Formula	Case	Functional	Remark	⁶⁹Ga isotropic hyperfine coupling [MHz]	Anisotropic part (A∥ − a_iso)/2 of the ⁶⁹Ga hyperfine interaction [MHz]
wurtzite gallium nitride	complex formed by a vacant Ga site and Si replacing Ga, charge +1, spin 3/2, about C1 symmetry, nucleus: Ga with 4 N at 1.93 to 1.94 Å, 1.93 Å from the atom with the most spin	r2SCAN on HSE06 geometries	a state with opposed spins is lower; the ground state is unsure; the isotropic part lacks core polarization; in a test radical the isotropic part was over 25% off the all-electron value	-36.8	-0.37